According to LDA, a sheet of HfPtSe2Te2 (remark: doubtful) has an ionization potential (IP) of 4.99 eV.